DFT results

compound & symmetry & system & method & remark & A_iso(⁶¹Ni) [MHz] \\
\hline
monoclinic ZrO2 & P2_1/c, no. 14 & Ni_Zr, charge 0, spin 1, about C1 symmetry, nucleus: Ni with 6 O at 1.86 to 2.18 Å, part of the defect and with the most spin & DD-PBE0 on HSE06 geometries & transition-metal guests' couplings missed their lab check; a lower, rearranged state exists; much of the isotropic part may be the PAW potential's error; the orbital term is left out, and may be large & 20.9 \\
anatase TiO2 & I41/amd & Ni on Ti's site, charge -2, spin 1, about D2d symmetry, nucleus: Ni with 6 O at 2.01 to 2.09 Å, part of the defect and with the most spin & DFT-HSE06 & transition-metal guests' couplings missed their lab check; much of the isotropic part may be the PAW potential's error; the orbital term is left out, and may be large & 70.3 \\
Si & - & Ga_Si–Ni_i center, charge 0, spin 1/2, about Cs symmetry, nucleus: Ni with 5 Si at 2.31 to 2.36 Å and 1 Ga at 2.37 Å, part of the defect and with the most spin & PBEsol on HSE06 geometries & transition-metal guests' couplings missed their lab check; much of the isotropic part may be the PAW potential's error; the orbital term is left out, and may be large & 20.0 \\
hafnon (HfSiO4) & - & Ni_Hf, charge -2, spin 1, about C2v symmetry, nucleus: Ni with 6 O at 2.07 to 2.20 Å, part of the defect and with the most spin & DFT-HSE06 & transition-metal guests' couplings missed their lab check; much of the isotropic part may be the PAW potential's error; the orbital term is left out, and may be large & 70.6 \\